At the AM05 level, Al3B3As4Sb2 [P3m1, #156] (+0.75% biaxial strain in the (0001) plane) (remark: doubtful: the k-mesh, or the interpolation on it, may be too coarse) shows a volume of 20 Å³ per atom.